Ag2La2Lu3Pd2 (I4/mmm) by r²SCAN -> energy above the convex hull of competing phases 26 meV/atom, total DOS at the Fermi energy 0.78 per eV per atom
SSb2Se2 (P21/m) by r²SCAN -> mean atomic volume 28 Å³ per atom